With rev-vdW-DF2, we obtain for the reaction W((CH3)3CN)2(N(CH3)2)2* → W(CH3C(CH2)(CH3)N)((CH3)3CN)(N(CH3)2)2* + H* on Si-terminated tetragonal WSi2(112) a C-H distance in the transition state (breaking bond) of 1.47 Å, a magnitude of the transition state's imaginary frequency (rigid slab) of 1297 cm-1, a net Bader charge on the adsorbate in the transition state of -0.98 e and a zero-point correction to the forward barrier of -0.20 eV.
With PBE0-D4//rev-vdW-DF2, we obtain for solid In(hfac)(Me)2 (disordered molecular crystal modeled as ordered, space group I41/a, 8 formula units in the primitive cell) (remark: the same calculation in rev-vdW-DF2 missed its lab check on differences between like compounds; melting and decomposition are ignored; this method overstates metal-organics' vapor pressures, on average over tenfold; the volume may be wrong, to judge by measurements; a free molecule has an imaginary mode) a log10 of the vapor pressure in Pa (-50 °C) of 1.0, a log10 of the vapor pressure in Pa (0 °C) of 4.1, a log10 of the vapor pressure in Pa (25 °C) of 5.3, a log10 of the vapor pressure in Pa (50 °C) of 6.3 and a sublimation temperature at a vapor pressure of 1 Torr of 239 K.